compound & space group & functional & result \\
\hline
Mg$_3$CuZn$_8$ & R3m, No. 160 & r2SCAN & ε″ (interband, 3 eV) 12; ε″ (interband, 5 eV) 2.5 \\
Ag$_2$BiSnSe$_4$ & R3m, No. 160 & r2SCAN & ε″ (interband, 0.5 eV) 19; ε″ (interband, 0.75 eV) 13; ε″ (interband, 1 eV) 7.7; ε″ (interband, 1.25 eV) 4.8; ε″ (interband, 1.5 eV) 9.0; ε″ (interband, 2 eV) 26 \\
La$_2$IrSn$_2$ & C2/m, No. 12 & r2SCAN & ε″ (interband, 3 eV) 13; ε″ (interband, 5 eV) 9.2 \\
Y$_2$MgCu$_3$Ga$_4$ & P-4m2, No. 115 & r2SCAN & ε″ (interband, 3 eV) 11; ε″ (interband, 5 eV) 7.4 \\
Sc4HfAl5 & P4/mmm & r2SCAN & ε″ (interband, 0.5 eV) 44; ε″ (interband, 0.75 eV) 30; ε″ (interband, 1 eV) 31; ε″ (interband, 1.25 eV) 21; ε″ (interband, 1.5 eV) 20; ε″ (interband, 2 eV) 17 \\
Pd$_8$Zn$_2$Al & C2/m, No. 12 & r2SCAN & ε″ (interband, 3 eV) 11; ε″ (interband, 5 eV) 5.4 \\
LaCoSn$_2$Bi & P4/mmm, No. 123 & r2SCAN+rVV10 & ε″ (interband, 3 eV) 17; ε″ (interband, 5 eV) 7.1 \\
Ru$_6$ZnP$_4$ & P-6m2, No. 187 & r2SCAN & ε″ (interband, 3 eV) 16; ε″ (interband, 5 eV) 13 \\
LaNiAs & P6$_3$/mmc, No. 194 & r2SCAN & ε″ (interband, 3 eV) 8.7; ε″ (interband, 5 eV) 7.6 \\
Ag2Ga6Al & P-6m2 & r2SCAN & ε″ (interband, 0.5 eV) 154; ε″ (interband, 0.75 eV) 160; ε″ (interband, 1 eV) 90; ε″ (interband, 1.25 eV) 54; ε″ (interband, 1.5 eV) 32; ε″ (interband, 2 eV) 17 \\
HfZr9Zn2 & P4/mmm & r2SCAN & ε″ (interband, 0.5 eV) 98; ε″ (interband, 0.75 eV) 81; ε″ (interband, 1 eV) 58; ε″ (interband, 1.25 eV) 47; ε″ (interband, 1.5 eV) 35; ε″ (interband, 2 eV) 20 \\
Rb$_4$TlBr$_6$ & P4/mnc, No. 128 & r2SCAN+rVV10 & ε″ (interband, 0.5 eV) 0.00; ε″ (interband, 0.75 eV) 0.00; ε″ (interband, 1 eV) 0.00; ε″ (interband, 1.25 eV) 0.00; ε″ (interband, 1.5 eV) 0.49; ε″ (interband, 2 eV) 0.98 \\
Fe$_2$NiCu & Pmmm, No. 47 & r2SCAN & ε″ (interband, 0.5 eV) 44; ε″ (interband, 0.75 eV) 24; ε″ (interband, 1 eV) 17; ε″ (interband, 1.25 eV) 19; ε″ (interband, 1.5 eV) 20; ε″ (interband, 2 eV) 21 \\
Y2Sc2Sn2O & I4/mmm & r2SCAN & ε″ (interband, 0.5 eV) 30; ε″ (interband, 0.75 eV) 20; ε″ (interband, 1 eV) 16; ε″ (interband, 1.25 eV) 13; ε″ (interband, 1.5 eV) 14; ε″ (interband, 2 eV) 18 \\
MgPd7Si2 & I4/mmm & r2SCAN & ε″ (interband, 0.5 eV) 109; ε″ (interband, 0.75 eV) 53; ε″ (interband, 1 eV) 37; ε″ (interband, 1.25 eV) 27; ε″ (interband, 1.5 eV) 28; ε″ (interband, 2 eV) 21 \\
InGaSn3 & P21/m & r2SCAN & ε″ (interband, 0.5 eV) 171; ε″ (interband, 0.75 eV) 124; ε″ (interband, 1 eV) 85; ε″ (interband, 1.25 eV) 56; ε″ (interband, 1.5 eV) 43; ε″ (interband, 2 eV) 25 \\
Hf$_3$Zr$_3$CoAs$_2$ & P-62m, No. 189 & r2SCAN & ε″ (interband, 0.5 eV) 54; ε″ (interband, 0.75 eV) 34; ε″ (interband, 1 eV) 24; ε″ (interband, 1.25 eV) 28; ε″ (interband, 1.5 eV) 30; ε″ (interband, 2 eV) 20 \\
Co3Ga & Immm & r2SCAN & ε″ (interband, 0.5 eV) 40; ε″ (interband, 0.75 eV) 27; ε″ (interband, 1 eV) 23; ε″ (interband, 1.25 eV) 23; ε″ (interband, 1.5 eV) 18; ε″ (interband, 2 eV) 14 \\
SrZn$_2$Sn$_2$ & I4/mmm, No. 139 & r2SCAN & ε″ (interband, 3 eV) 21; ε″ (interband, 5 eV) 4.7 \\
SrAu$_3$Sn & I4mm, No. 107 & r2SCAN & ε″ (interband, 3 eV) 7.5; ε″ (interband, 5 eV) 5.4 \\
Y$_2$AlB$_2$ & Cmmm, No. 65 & r2SCAN & ε″ (interband, 0.5 eV) 38; ε″ (interband, 0.75 eV) 21; ε″ (interband, 1 eV) 16; ε″ (interband, 1.25 eV) 14; ε″ (interband, 1.5 eV) 16; ε″ (interband, 2 eV) 14 \\
AgGaAl & P3m1 & r2SCAN & ε″ (interband, 3 eV) 13; ε″ (interband, 5 eV) 2.7 \\
MgNbMn$_4$ & F-43m, No. 216 & r2SCAN & ε″ (interband, 3 eV) 16; ε″ (interband, 5 eV) 8.6 \\
V$_6$PdAl & Pm-3, No. 200 & r2SCAN & ε″ (interband, 3 eV) 18; ε″ (interband, 5 eV) 9.3 \\